First-principles data

GAM gives CsVF3 in Pm-3m, #221 an incompressibility of 64 GPa. CAM-B3LYP gives Ba2LiAuO4 in P4/mmm, #123 an incompressibility of 86 GPa. PBEsol gives Ba4SbP in P4/mmm, #123 an incompressibility of 29 GPa. PET-OMAD-S (machine-learned potential) predicts that Ca2HgNAs in P4/mmm, #123 has an incompressibility of 68 GPa.